First-principles data

ordered HfSe1.5Te0.5 in C2/m, neutral Se-site vacancy (site 2 of 3), 24-site supercell; DFT (r2SCAN); electronic DOS in a window of about ±0.4 eV centered on the Fermi energy 0.298 states/eV per atom
orthorhombic Pt3Si; hybrid DFT (HSE06); electronic DOS in a window of about ±0.4 eV centered on the Fermi energy 0.213 states/eV per atom
AgBF5 in P4/n, O substituting for F (2-fold site), 10% O; DFT (r2SCAN); electronic DOS in a window of about ±0.4 eV centered on the Fermi energy 0.252 states/eV per atom
PdPtSn in P31m; DFT (PBEsol); electronic DOS in a window of about ±0.4 eV centered on the Fermi energy 0.303 states/eV per atom
La2Pt4Ga3Si in C222; DFT (PBEsol); electronic DOS in a window of about ±0.4 eV centered on the Fermi energy 0.538 states/eV per atom
ScIn2S4 in Imma, Ga dopant on an In site (4-fold site), sublattice concentration 1/8; DFT (r2SCAN); electronic DOS in a window of about ±0.4 eV centered on the Fermi energy 0.349 states/eV per atom
Ca5Mg4Y in P4/mmm; DFT (r2SCAN); electronic DOS in a window of about ±0.4 eV centered on the Fermi energy 1.012 states/eV per atom
RhPd3Te6 in R3; optB88-vdW (remark: doubtful); electronic DOS in a window of about ±0.4 eV centered on the Fermi energy 0.488 states/eV per atom
Nb4Ag3 in P6/mmm; DFT (LDA); electronic DOS in a window of about ±0.4 eV centered on the Fermi energy 0.998 states/eV per atom
In3Ga3P4Sb2 in P1; DFT (PBEsol); electronic DOS in a window of about ±0.4 eV centered on the Fermi energy 0.081 states/eV per atom
Ti4AlSnC2 in P-6m2, neutral Ti-on-Sn antisite, 32-atom cell; DFT (r2SCAN); electronic DOS in a window of about ±0.4 eV centered on the Fermi energy 0.511 states/eV per atom
ScRhNiSi3 in C2/m, Sn dopant on a Si site (3-fold site), sublattice concentration 1/24; hybrid DFT (HSE06); electronic DOS in a window of about ±0.4 eV centered on the Fermi energy 0.288 states/eV per atom
Sr2Au4AgSn3 in P-4m2, neutral Au-site vacancy (site 2 of 3), 30-site supercell; hybrid DFT (HSE06); electronic DOS in a window of about ±0.4 eV centered on the Fermi energy 0.342 states/eV per atom
Hf3Nb2Mo3C4 in P3m1, Ta dopant on a Nb site (next to 3 Hf, 3 Mo and 6 Nb), 25% Ta-doped; DFT (LDA); electronic DOS in a window of about ±0.4 eV centered on the Fermi energy 0.712 states/eV per atom
MgTiIrRh in F-43m, neutral Ir on the Mg site, 32-site supercell; hybrid DFT (HSE06); electronic DOS in a window of about ±0.4 eV centered on the Fermi energy 0.311 states/eV per atom
Ca2Ni4ZnP3 in P-4m2, neutral P on the Ni site (site 1 of 3), 30-site supercell; hybrid DFT (HSE06); electronic DOS in a window of about ±0.4 eV centered on the Fermi energy 0.294 states/eV per atom
Mo2Ru3Si3Ge2 in P2/m; hybrid DFT (HSE06); electronic DOS in a window of about ±0.4 eV centered on the Fermi energy 0.492 states/eV per atom
WIr2Co in Amm2, neutral W vacancy (site 2 of 2), 32-atom cell; DFT (PBEsol); electronic DOS in a window of about ±0.4 eV centered on the Fermi energy 0.791 states/eV per atom; near-EF spin polarization 1.12 %; highest spin moment of any atom 0.418 μB
Ti2Mo in I4/mmm, Hf dopant on a Ti site, sublattice concentration 1/18; DFT (r2SCAN); electronic DOS in a window of about ±0.4 eV centered on the Fermi energy 1.346 states/eV per atom
Fe3Co2Ni7 in Pm, Ag dopant on a Ni site (site 3 of 4), sublattice concentration 1/14; DFT (PBEsol); electronic DOS in a window of about ±0.4 eV centered on the Fermi energy 0.822 states/eV per atom; near-EF spin polarization -50.76 %; net spin magnetization integrated over the cell 30.68 μB; highest spin moment of any atom 2.801 μB
MgPtGa3 in I4mm; DFT (LDA); electronic DOS in a window of about ±0.4 eV centered on the Fermi energy 0.341 states/eV per atom
Ni3Cu3Sn2 in Pmmm, neutral Sn on the Ni site (next to 4 Cu, 4 Ni and 4 Sn), 32-site supercell; DFT (PBEsol); electronic DOS in a window of about ±0.4 eV centered on the Fermi energy 0.463 states/eV per atom
Mo3VS6Se2 in Pm, neutral Se-on-S antisite (site 2 of 6), 24-atom cell; r²SCAN+D3(BJ); electronic DOS in a window of about ±0.4 eV centered on the Fermi energy 0.310 states/eV per atom
Sr3Al11 in C2/m; r²SCAN+SOC; electronic DOS in a window of about ±0.4 eV centered on the Fermi energy 0.356 states/eV per atom
Ru4Rh3Co5 in P3m1, Pd dopant on a Ru site (site 1 of 4), 8.33% Pd-doped; DFT (PBEsol); electronic DOS in a window of about ±0.4 eV centered on the Fermi energy 1.197 states/eV per atom; near-EF spin polarization -0.76 %; net spin magnetization integrated over the cell 20.69 μB; highest spin moment of any atom 1.728 μB
YbPdTl in P31m, In substituting for Tl, 1 in 9; HISS; electronic DOS in a window of about ±0.4 eV centered on the Fermi energy 0.373 states/eV per atom
VSn3S4Se4 in P2/m, Sb dopant on a S site (next to 3 Sn), sublattice concentration 1/8; r²SCAN+D3(BJ); electronic DOS in a window of about ±0.4 eV centered on the Fermi energy 0.203 states/eV per atom; near-EF spin polarization 40.06 %; net spin magnetization integrated over the cell 2.959 μB; highest spin moment of any atom 1.689 μB
Y2Pt3ZnCd2 in Cm; hybrid DFT (HSE06); electronic DOS in a window of about ±0.4 eV centered on the Fermi energy 0.386 states/eV per atom
NbPt5Cu2 in C2/m, neutral Pt on the Cu site, 32-site supercell; DFT (PBEsol) (remark: doubtful: it relaxed to a cell whose proportions differ from the given one's by over 8%); electronic DOS in a window of about ±0.4 eV centered on the Fermi energy 0.655 states/eV per atom
ordered NbWGe1.5Si2.5 in Pmm2; GAM; electronic DOS in a window of about ±0.4 eV centered on the Fermi energy 0.259 states/eV per atom
NiAs-type IrSn in P63/mmc; DFT (LDA); electronic DOS in a window of about ±0.4 eV centered on the Fermi energy 0.443 states/eV per atom
Zr2PdAl3 in P63/mmc, Au dopant on a Pd site, sublattice concentration 1/6; hybrid DFT (HSE06); electronic DOS in a window of about ±0.4 eV centered on the Fermi energy 0.652 states/eV per atom